Calculated properties

r²SCAN predicts that Co2VSi (cobalt vanadium silicide) (P4/mmm) has a nearest-neighbour bond length d(Co–Si) of 2.31 Å and a nearest-neighbour bond length d(Co–V) of 2.58 Å.